* AuCr2S4 (Fd-3m, No. 227): r²SCAN log moment slope with log volume 0.65, hydrostatic bulk modulus 96.2 GPa
* AgAu2O4 (I41/a): r²SCAN mean Bader charge (Ag) 1.05 e, mean Bader charge (Au) 1.16 e, mean Bader charge (O) -0.84 e